Computed values

With r²SCAN, we obtain for Sc6PdP2Se3 in #12 an ε′(633 nm) of 3.7 and an imaginary dielectric function ε2(633 nm) of 5.8.
Calculations on Sr2SnS4 in #11 with r2SCAN+rVV10 yield a mh* along b of 0.31 mₑ, a mh at 5° to the (100) plane normal of 3.1 mₑ and a mh at 5° to [001] of 5.2 mₑ.
With HSE06, we obtain for Rb3AsBr6 in #14 a theoretical minimum direct band gap of 3.93 eV and a bandgap calculated with spin–orbit coupling (SOC) of 3.77 eV.
Calculations on TaMo2O8 in #8 with r2SCAN+U yield a mean atoms-in-molecules (AIM) charge on Ta of 3.05 e, a mean atoms-in-molecules (AIM) charge on Mo of 2.73 e and a mean atoms-in-molecules (AIM) charge on O of -1.06 e.
Calculations on SrAu7In2Si2 in C2/m with r²SCAN yield a number of 5d electrons per gold atom in filled states of 9.7, a gold 5d band centre (filled states only, Fermi level at zero) of -4.98 eV, a number of 5s electrons per indium atom in filled states of 1.5, an indium 5s band centre (filled states only, Fermi level at zero) of -5.28 eV, a number of 5p electrons per indium atom in filled states of 2.0 and an indium 5p band centre (filled states only, Fermi level at zero) of -3.54 eV.
Calculations on Ca2PdPt3Ge4 in #115 with r²SCAN yield an intraband plasma frequency of 4.74 eV, a r.m.s. Fermi speed of 6.15 ×10⁵ m/s, a ρλ of 13.8 ×10⁻¹⁶ Ω m², an ωp,min of 2.52 eV, a largest intraband plasma frequency of 5.53 eV and a ρ0λ along the best axis of 10.1 ×10⁻¹⁶ Ω m².
With r2SCAN+rVV10, we obtain for Re2OCl8 in #12 a volume per atom of 25.1 Å3/atom.
Calculations on LiGd4CuO8 in #65 with r²SCAN yield a heat of formation of -3.01 eV/atom.
Calculations on neodymium tritelluride in #63 with r2SCAN+rVV10 (remark: metallic, and in good metals electrons carry most of the heat) yield a Pugh's ratio B/G of 1.81, a longitudinal elastic wave velocity (vl) of 3.33 km s⁻¹, a transverse sound velocity of 1.88 km s⁻¹, a vm of 2.09 km s⁻¹, a characteristic Debye temperature Θ of 198 K and a minimum lattice thermal conductivity of 0.40 W/m·K.
Calculations on ZrTaRh2 in #38 with r²SCAN yield an intraband plasma frequency of 4.08 eV, a r.m.s. Fermi speed of 3.85 ×10⁵ m/s, a ρλ of 12.6 ×10⁻¹⁶ Ω m², an ωp,min of 2.95 eV, a largest intraband plasma frequency of 5.00 eV and a ρ0λ along the best axis of 8.88 ×10⁻¹⁶ Ω m².
Calculations on Sr2InMoO6 in P21/c with r2SCAN+U yield an electron effective mass m* of 3.50 mₑ.
With r²SCAN, we obtain for RbAl(SeO3)(SeO4) in #166 a number of 4p electrons per rubidium atom in filled states of 6.0, a barycentre of the filled part of the Rb 4p band referenced to the valence band edge Ev of -8.13 eV, a number of 3p electrons per aluminum atom in filled states of 0.8, a barycentre of the filled part of the Al 3p band referenced to the valence band edge Ev of -5.59 eV, a number of 4p electrons per selenium atom in filled states of 1.8 and a barycentre of the filled part of the Se 4p band referenced to the valence band edge Ev of -5.23 eV.